| compound | case | theory | remark | O 1s binding energy (referenced to the vacuum level of the adsorbate-free surface, calibrated to one measured line) [eV] | O 1s relative binding energy (substrate line set to zero) [eV] | initial-state contribution to the O 1s core-level shift relative to the substrate peak [eV] | final-state relaxation term in BE(O 1s) − BE(substrate O 1s) [eV] |
|---|---|---|---|---|---|---|---|
| amorphous HfO2 bearing 6.7 fluorine atoms per square nanometer | surface O atom (bonded to 3 Hf, and to In of the adsorbate; 3.2 Å below the adsorbate-free surface's top heavy atom) beside intact adsorbed InMe3, adsorbate coverage of 0.84 per nm² | r2SCAN ΔSCF on r2SCAN+rVV10 geometries | its lab check passed, but had no case like this; one small patch, and a learned potential made the glass; the surface is metastable, as it has a lower form | 536.15 | 0.52 | 0.57 | -0.05 |